Calculated properties

According to HSE06, InSb₃STe₅ [Cm] (remark: doubtful: it includes the strain energy of another functional's geometry) has an energy of formation of -0.19 eV/atom.
At the PBEsol level, KLi2Ag3O6 [C2/m] shows an energy of formation of -0.74 eV/atom.
At the r2SCAN level, LiRuO₃ [R3̄m] shows an energy of formation of -1.25 eV/atom.
According to r2SCAN, NbFe₂Al [P4/mmm] has an energy of formation of -0.08 eV/atom.